Q: What does DFT-PBEsol give for Ga3AlN2SbP (Pm) (2 + 2 superlattice)?
A: The mean bond length at the P site for 4-fold coordination is 2.327 Å and the mean bond length at the Sb site for 4-fold coordination is 2.890 Å.